Sc5Ti3As8 [No. 8] was studied in PET-MAD-S 1.6 (machine-learned potential), where its transverse acoustic velocity vT in polycrystalline form equals 3.414 km s⁻¹ and its θD from the mean sound velocity equals 418.1 K.

PtPd4AgAu3 [No. 44] was studied in EAM (force field), where its transverse acoustic velocity vT in polycrystalline form equals 1.606 km s⁻¹ and its θD from the mean sound velocity equals 216.0 K.

CaMgAgGaSe4 [No. 82] was studied in SOGGA, where its transverse acoustic velocity vT in polycrystalline form equals 1.357 km s⁻¹ and its θD from the mean sound velocity equals 153.2 K.

Within PET-OMAD-S (machine-learned potential), CaCu2Pd2Zn2 [Imm2] is found to have a transverse acoustic velocity vT in polycrystalline form of 2.143 km s⁻¹ and a θD from the mean sound velocity of 289.9 K.

Mg6SiCTe2 [No. 225] was studied in DFT-PBEsol, where its transverse acoustic velocity vT in polycrystalline form equals 3.121 km s⁻¹ and its θD from the mean sound velocity equals 374.1 K.

Mg2Zn3S4O [No. 5] was studied in MACE-MPA-0+D3(BJ) (machine-learned potential), where its transverse acoustic velocity vT in polycrystalline form equals 2.690 km s⁻¹ and its θD from the mean sound velocity equals 340.6 K.

La4Ir4Zn3Pd [P2/m] was studied in PET-OMAD-S (machine-learned potential), where its transverse acoustic velocity vT in polycrystalline form equals 1.746 km s⁻¹ and its θD from the mean sound velocity equals 220.6 K.

Ru4Pd2Ni2Si7Ge [No. 8] was studied in PET-OMat-S (machine-learned potential), where its transverse acoustic velocity vT in polycrystalline form equals 3.259 km s⁻¹ and its θD from the mean sound velocity equals 451.5 K.

Cu2HgSiSeSTe2 [No. 8] was studied in PET-MAD-S 1.6 (machine-learned potential), where its transverse acoustic velocity vT in polycrystalline form equals 1.688 km s⁻¹ and its θD from the mean sound velocity equals 194.3 K.

V12Ir3Rh [No. 202] was studied in MACE-MPA-0 (machine-learned potential), where its transverse acoustic velocity vT in polycrystalline form equals 3.133 km s⁻¹ and its θD from the mean sound velocity equals 438.5 K.

Ga3AlSeTe5 [No. 8] was studied in DFT-PBEsol, where its transverse acoustic velocity vT in polycrystalline form equals 1.800 km s⁻¹ and its θD from the mean sound velocity equals 191.2 K.

Within DFT-PBEsol, Zn2Ga2N2SO [No. 6] is found to have a transverse acoustic velocity vT in polycrystalline form of 3.283 km s⁻¹ and a θD from the mean sound velocity of 461.2 K.

CoPt2Ni9 [No. 164] was studied in EAM (force field), where its transverse acoustic velocity vT in polycrystalline form equals 2.481 km s⁻¹ and its θD from the mean sound velocity equals 370.1 K.

Within DFT-r2SCAN, Na3Ag2AuC6 [No. 12] is found to have a transverse acoustic velocity vT in polycrystalline form of 2.262 km s⁻¹ and a θD from the mean sound velocity of 285.6 K.

Within SevenNet-0+D3(BJ) (machine-learned potential), Rb2KNb3O9 [P3m1] is found to have a transverse acoustic velocity vT in polycrystalline form of 2.308 km s⁻¹ and a θD from the mean sound velocity of 324.5 K.

CsRbNa4AsP [No. 5] was studied in SevenNet-0 (machine-learned potential) (remark: doubtful: it relaxed to a cell whose proportions differ from the given one's by over 8%), where its transverse acoustic velocity vT in polycrystalline form equals 1.790 km s⁻¹ and its θD from the mean sound velocity equals 183.5 K.

Within SevenNet-l3i5 (machine-learned potential), Ba2Ag2Al2Ga3Sn [No. 5] is found to have a transverse acoustic velocity vT in polycrystalline form of 1.553 km s⁻¹ and a θD from the mean sound velocity of 178.9 K.

Within EAM (force field), Co3PtCu8Al2 [No. 6] is found to have a transverse acoustic velocity vT in polycrystalline form of 2.006 km s⁻¹ and a θD from the mean sound velocity of 290.4 K.

Li4Sr4AsP3 [No. 6] was studied in PET-OMAD-S (machine-learned potential), where its transverse acoustic velocity vT in polycrystalline form equals 2.856 km s⁻¹ and its θD from the mean sound velocity equals 339.1 K.

Ba5ZnCd5 [No. 38] was studied in PET-OMat-S (machine-learned potential), where its transverse acoustic velocity vT in polycrystalline form equals 1.057 km s⁻¹ and its θD from the mean sound velocity equals 106.7 K.

Mg5Zr3Ta [Imm2] was studied in PET-OMAD-S (machine-learned potential), where its transverse acoustic velocity vT in polycrystalline form equals 2.322 km s⁻¹ and its θD from the mean sound velocity equals 277.2 K.

LaScCu3Ni [No. 156] was studied in PET-OMat-S (machine-learned potential), where its transverse acoustic velocity vT in polycrystalline form equals 1.574 km s⁻¹ and its θD from the mean sound velocity equals 202.9 K.

Within PET-MAD-S 1.6 (machine-learned potential), MgY2Zn2Cd2 [C2/m] is found to have a transverse acoustic velocity vT in polycrystalline form of 2.155 km s⁻¹ and a θD from the mean sound velocity of 255.5 K.

YInCu2Sn2S6 [No. 5] was studied in MACE-MPA-0 (machine-learned potential), where its transverse acoustic velocity vT in polycrystalline form equals 1.775 km s⁻¹ and its θD from the mean sound velocity equals 210.1 K.

Within PET-OMAD-S (machine-learned potential), ZnCd5S5Se [P2] is found to have a transverse acoustic velocity vT in polycrystalline form of 1.929 km s⁻¹ and a θD from the mean sound velocity of 223.4 K.

Cs2RbCr3Se6 [No. 8] was studied in DFT-r2SCAN, where its transverse acoustic velocity vT in polycrystalline form equals 2.328 km s⁻¹ and its θD from the mean sound velocity equals 259.9 K.

Ti2CO [P4/mmm] was studied in DFT-PBEsol, where its transverse acoustic velocity vT in polycrystalline form equals 5.709 km s⁻¹ and its θD from the mean sound velocity equals 884.1 K.

Within MACE-MPA-0+D3(BJ) (machine-learned potential), Ti4Fe3RuAl8 [No. 215] is found to have a transverse acoustic velocity vT in polycrystalline form of 3.160 km s⁻¹ and a θD from the mean sound velocity of 444.9 K.

Within MACE-MPA-0 (machine-learned potential), Zr2Mo2SiGe [No. 11] is found to have a transverse acoustic velocity vT in polycrystalline form of 3.617 km s⁻¹ and a θD from the mean sound velocity of 463.4 K.

Hg8MgCdSe8Te2 [No. 5] was studied in PET-MAD-S 1.6+D3(BJ) (machine-learned potential), where its transverse acoustic velocity vT in polycrystalline form equals 1.299 km s⁻¹ and its θD from the mean sound velocity equals 140.5 K.

Within PET-MAD-S 1.6 (machine-learned potential), La4Pd4ZnSn3 [No. 6] is found to have a transverse acoustic velocity vT in polycrystalline form of 1.645 km s⁻¹ and a θD from the mean sound velocity of 190.9 K.

Within SG4, Mg2Al3GaO8 [No. 166] is found to have a transverse acoustic velocity vT in polycrystalline form of 4.825 km s⁻¹ and a θD from the mean sound velocity of 750.9 K.